single Ti atom on freestanding monolayer h-BN with a tetravacancy (one B and its three nearest neighbours missing), at the transition state for passing through
functional: r2SCAN+rVV10
remark: the top is a crossing of two electronic states
distance from the sheet's mid-plane: 0.29 angstrom
Q<sub>B</sub>(Ti): 1.22 e
Ti magnetic moment (Hirshfeld): 1.68 μB
total spin moment M<sub>tot</sub>: 0 μB
shortest titanium–boron distance: 2.34 angstrom
energy penalty for distorting the sheet: 0.12 eV

single Bi atom on free-standing ML 1T-PtSe<sub>2</sub> with a top-bottom Se vacancy pair at the shortest possible separation, at the transition state for passing through
functional: r2SCAN+rVV10
distance from the sheet's mid-plane: 1.13 angstrom
Q<sub>B</sub>(Bi): 0.88 e
Bi magnetic moment (Hirshfeld): 0.08 μB
total spin moment M<sub>tot</sub>: 1 μB
shortest bismuth–platinum distance: 2.64 angstrom
energy penalty for distorting the sheet: 2.42 eV

one Cs atom on free-standing monolayer h-BN with a four-atom hole (one N and its three neighbours), where it lands
functional: r2SCAN+rVV10
remark: this method missed its lab check
distance from the sheet's mid-plane: 1.96 angstrom

single Sr atom on free-standing pristine h-BN monolayer, where it lands
functional: r2SCAN+rVV10
remark: this method missed its lab check
distance from the sheet's mid-plane: 3.48 angstrom

single Ti atom on free-standing ML 1T-ZrS<sub>2</sub> with a top-bottom S vacancy pair at the shortest possible separation, at its deepest site
functional: r2SCAN+rVV10
distance from the sheet's mid-plane: 2.33 angstrom
Q<sub>B</sub>(Ti): 1.27 e
Ti magnetic moment (Hirshfeld): 0.18 μB
total spin moment M<sub>tot</sub>: 2 μB
shortest titanium–sulfur distance: 2.31 angstrom
shortest titanium–zirconium distance: 2.95 angstrom

one Au atom on an ideal, vacancy-free GaSe ML membrane (freestanding), at the transition state for passing through
functional: r2SCAN+rVV10
distance from the sheet's mid-plane: 3.38 angstrom
Q<sub>B</sub>(Au): -0.17 e
Au magnetic moment (Hirshfeld): 0.29 μB
total spin moment M<sub>tot</sub>: 1 μB
shortest gold–selenium distance: 2.45 angstrom
shortest gold–gallium distance: 2.48 angstrom

one Cd atom on free-standing pristine monolayer 1H-MoTe2, at the transition state for passing through
functional: r2SCAN+rVV10
distance from the sheet's mid-plane: 4.84 angstrom
Q<sub>B</sub>(Cd): 0.04 e
Cd magnetic moment (Hirshfeld): 0.00 μB
total spin moment M<sub>tot</sub>: 2 μB
shortest cadmium–tellurium distance: 3.68 angstrom
energy penalty for distorting the sheet: 2.98 eV

one Ti atom on free-standing monolayer 1H-MoSe2 with two neighbouring empty Se columns, at the transition state for passing through
functional: r2SCAN+rVV10
distance from the sheet's mid-plane: 0.82 angstrom
Q<sub>B</sub>(Ti): 1.30 e
Ti magnetic moment (Hirshfeld): 0.51 μB
total spin moment M<sub>tot</sub>: 0 μB
shortest titanium–molybdenum distance: 2.49 angstrom
shortest titanium–selenium distance: 2.55 angstrom

single Re atom on freestanding pristine monolayer ZrS<sub>2</sub> in the 1T phase, where it lands
functional: r2SCAN+rVV10
remark: this method missed its lab check
distance from the sheet's mid-plane: 2.06 angstrom

one Mo atom on free-standing graphene with a single C vacancy whose 3 rim atoms are replaced by N, where it lands
functional: r2SCAN+rVV10
remark: this method missed its lab check
distance from the sheet's mid-plane: 1.34 angstrom

one Ir atom on free-standing monolayer 1H-WS2 with two neighbouring empty S columns, at the transition state for passing through
functional: r2SCAN+rVV10
distance from the sheet's mid-plane: 0.15 angstrom
Q<sub>B</sub>(Ir): -0.83 e
Ir magnetic moment (Hirshfeld): 0.05 μB
total spin moment M<sub>tot</sub>: 1 μB
shortest iridium–tungsten distance: 2.31 angstrom
energy penalty for distorting the sheet: 3.83 eV

system of one He atom and a single unsupported 1H-TaS<sub>2</sub> sheet without defects, in its well within the opening
functional: rev-vdW-DF2
distance from the midplane of the sheet: 0.00 angstrom
Bader effective charge of He: -0.10 e
shortest distance between the guest He and the Ta atoms of the sheet: 2.04 angstrom
average in-plane displacement of the opening's nearest atoms away from the guest: 0.12 angstrom
maximum displacement magnitude u<sub>max</sub> among sheet atoms: 0.12 angstrom
net spin magnetic moment μ<sub>s</sub>: 0.00 μB

one Ni atom on free-standing monolayer h-BN with a four-atom hole (one N and its three neighbours), where it lands
functional: r2SCAN+rVV10
remark: this method missed its lab check
distance from the sheet's mid-plane: 0.02 angstrom

lone Zn adatom on a suspended 1H-MoS<sub>2</sub> sheet, one layer thick, with a 21.8° tilt boundary of pentagons and heptagons with Mo-Mo bonds, where it lands
functional: r2SCAN+rVV10
remark: this method missed its lab check
distance from the sheet's mid-plane: 1.66 angstrom

lone gold adatom on suspended monolayer 1H-MoSe<sub>2</sub> with one Mo vacancy and its entire first Se coordination shell of six atoms also vacant, where it lands
functional: r2SCAN+rVV10
remark: this method missed its lab check
distance from the sheet's mid-plane: 0.00 angstrom

lone bismuth adatom on suspended monolayer 1H-MoSe<sub>2</sub> with one Mo vacancy and its entire first Se coordination shell of six atoms also vacant, where it lands
functional: r2SCAN+rVV10
remark: this method missed its lab check
distance from the sheet's mid-plane: 0.00 angstrom

one Re atom adsorbed on freestanding graphene with an SW defect, where it lands
functional: r2SCAN+rVV10
remark: this method missed its lab check
distance from the sheet's mid-plane: 1.24 angstrom

one Li atom on an ideal, vacancy-free GaS ML membrane (freestanding), at the transition state for passing through
functional: r2SCAN+rVV10
distance from the sheet's mid-plane: 0.49 angstrom
Q<sub>B</sub>(Li): 0.87 e
Li magnetic moment (Hirshfeld): 0.03 μB
total spin moment M<sub>tot</sub>: 1 μB
shortest lithium–sulfur distance: 2.30 angstrom
shortest lithium–gallium distance: 2.45 angstrom

one Mn atom on free-standing graphene with a divacancy whose 4 rim atoms are replaced by N and O in turn, where it lands
functional: r2SCAN+rVV10
remark: this method missed its lab check
distance from the sheet's mid-plane: 0.71 angstrom

lone Ga atom on substrate-free pristine single-layer graphene, where it lands
functional: r2SCAN+rVV10
remark: this method missed its lab check
distance from the sheet's mid-plane: 2.16 angstrom

Mo single atom + V_S(top) + V_S(bottom), same column, in free-standing 1H-NbS<sub>2</sub> monolayer, where it lands
functional: rev-vdW-DF2
remark: the same calculation in r2SCAN+rVV10 missed its lab check
distance from the sheet's mid-plane: 1.52 angstrom

lone Ga adatom on a suspended 1H-MoS<sub>2</sub> sheet, one layer thick, with a 21.8° tilt boundary of pentagons and heptagons with S-S bonds, where it lands
functional: r2SCAN+rVV10
remark: this method missed its lab check
distance from the sheet's mid-plane: 3.46 angstrom

one Ag atom on an ideal, vacancy-free GaSe ML membrane (freestanding), at the transition state for passing through
functional: r2SCAN+rVV10
distance from the sheet's mid-plane: 1.54 angstrom
Q<sub>B</sub>(Ag): 0.01 e
Ag magnetic moment (Hirshfeld): 0.13 μB
total spin moment M<sub>tot</sub>: 1 μB
shortest silver–gallium distance: 2.48 angstrom
shortest silver–selenium distance: 2.54 angstrom

isolated cadmium atom on a free-standing hexagonal BN monolayer with a single boron vacancy, at the transition state for passing through
functional: r2SCAN+rVV10
distance from the sheet's mid-plane: 0.08 angstrom
Q<sub>B</sub>(Cd): 1.13 e
Cd magnetic moment (Hirshfeld): 0.14 μB
total spin moment M<sub>tot</sub>: 1 μB
shortest cadmium–nitrogen distance: 1.96 angstrom
shortest cadmium–boron distance: 2.48 angstrom

one Cl atom on free-standing graphene with a six-atom hole (one ring) whose 6 rim atoms each carry one H, where it lands
functional: r2SCAN+rVV10
distance from the midplane of the sheet: 1.77 angstrom
Bader effective charge of Cl: -0.72 e
magnetic moment in the PAW sphere of Cl: 0.00 μB
shortest distance between the guest Cl and the H atoms of the sheet: 2.47 angstrom
maximum displacement magnitude u<sub>max</sub> among sheet atoms: 0.10 angstrom
net spin magnetic moment μ<sub>s</sub>: 0.00 μB

single Pd atom on free-standing graphene with a V_C monovacancy, 2% biaxial tensile strain, at the transition state for passing through
functional: r2SCAN+rVV10
distance from the sheet's mid-plane: 0.02 angstrom
Q<sub>B</sub>(Pd): 0.33 e
Pd magnetic moment (Hirshfeld): 0.00 μB
total spin moment M<sub>tot</sub>: 0 μB
shortest palladium–carbon distance: 1.80 angstrom
energy penalty for distorting the sheet: 1.39 eV

single Bi atom on free-standing ML 1T-HfSe<sub>2</sub> with a top-bottom Se vacancy pair at the shortest possible separation, where it lands
functional: r2SCAN+rVV10
remark: this method missed its lab check
distance from the sheet's mid-plane: 1.96 angstrom

one Sn adatom on free-standing monolayer h-BN with a four-atom hole (one N and its three neighbours) whose 6 rim atoms each carry one H, at the transition state for passing through
functional: r2SCAN+rVV10
distance from the sheet's mid-plane: 0.48 angstrom
Q<sub>B</sub>(Sn): 0.05 e
Sn magnetic moment (Hirshfeld): 0.00 μB
total spin moment M<sub>tot</sub>: 0 μB
shortest tin–hydrogen distance: 2.28 angstrom
shortest tin–nitrogen distance: 2.44 angstrom

isolated manganese atom on a free-standing hexagonal BN monolayer with a single boron vacancy, at the transition state for passing through
functional: r2SCAN+rVV10
distance from the sheet's mid-plane: 0.00 angstrom
Q<sub>B</sub>(Mn): 1.51 e
Mn magnetic moment (Hirshfeld): 3.55 μB
total spin moment M<sub>tot</sub>: 4 μB
shortest manganese–nitrogen distance: 1.79 angstrom
shortest manganese–boron distance: 2.38 angstrom

Ir adatom on freestanding 1H-MoS<sub>2</sub> (monolayer, ε = 2% biaxial tension) with one S vacancy on each side, nearest to each other, where it lands
functional: r2SCAN+rVV10
remark: this method missed its lab check
distance from the sheet's mid-plane: 1.62 angstrom

single Ti atom on freestanding pristine monolayer PtS<sub>2</sub> in the 1T phase, at the transition state for passing through
functional: r2SCAN+rVV10
distance from the sheet's mid-plane: 1.20 angstrom
Q<sub>B</sub>(Ti): 1.68 e
Ti magnetic moment (Hirshfeld): 0.03 μB
total spin moment M<sub>tot</sub>: 0 μB
shortest titanium–sulfur distance: 2.27 angstrom
shortest titanium–platinum distance: 2.46 angstrom

one Cr atom on free-standing pristine monolayer 1H-MoSe2, at the transition state for passing through
functional: r2SCAN+rVV10
distance from the sheet's mid-plane: 0.82 angstrom
Q<sub>B</sub>(Cr): 0.77 e
Cr magnetic moment (Hirshfeld): 1.89 μB
total spin moment M<sub>tot</sub>: 2 μB
shortest chromium–selenium distance: 2.29 angstrom
shortest chromium–molybdenum distance: 2.29 angstrom